Calculated properties

Task: estimate the HSE06+D3(BJ) result for selenium-site tellurium (Te_Se) in W3VS7Se (P3m1) (site fraction 1/4) (remark: doubtful: it includes the strain energy of another functional's geometry).
Answer: substitution energy 1.04 eV

Q: What does r2SCAN give for Pd7AuIn4 (Cm) (close dopant pair)?
A: The lattice constant a is 11.33 Å, the lattice constant b is 8.504 Å, the lattice constant c is 10.09 Å and the shortest distance between the two Au atoms is 2.860 Å.

Task: estimate the N12 result for mercury-site gold (Au_Hg) (next to 4 Te) in ordered HgSe0.2Te0.8 (I-4) (site fraction 1/15).
Answer: theoretical gap between filled and empty levels 0.000 eV

Task: estimate the HSE06 result for the (11-20) surface of CsZnAs (P-6m2) (4.2 Å film).
Answer: mean distance to the nearest neighbour 2.756 Å, distance between the film's outermost nuclei 3.888 Å and shortest distance between two atoms 2.315 Å